## amorphous InGaZnO<sub>4</sub> generated with a cooling rate of 3 K/ps, Zn atom (bonded to 4 O; 2.75 Å from the defect) at interstitial H (charge +1; as a hydroxyl; nearest metals Ga at 2.5 Å, Zn at 2.7 Å, Zn at 2.7 Å, In at 2.8 Å and Zn at 2.8 Å)
r2SCAN results
remark: not checked against measurements; a learned potential made the glass; without the cell's charged background, about 0.2 eV higher per unit of positive charge; with the core hole its sign may differ
initial-state chemical shift of the Zn 1s binding energy from its mean in the defect-free film: 0.18 eV
initial-state Zn 1s core-level binding energy shift relative to the same atom in the defect-free structure: 0.08 eV